Simulation summary

Task: estimate the DFT (PBEsol) result for ordered Si2.5Ge0.5C2 (space group R3m).
Answer: volume 12.0 Å³/atom

Task: estimate the PBE+U result for Rb3VSi2O7 (space group Cmcm).
Answer: volume 14.8 Å³/atom

Task: estimate the DFT (PBE) result for BaFe2Al2 (space group C2/c).
Answer: volume 21.2 Å³/atom

Task: estimate the DFT (PBEsol) result for Sr3ZrHf2O9 (space group P4/mmm) (+3% biaxial strain in the (001) plane).
Answer: volume 14.6 Å³/atom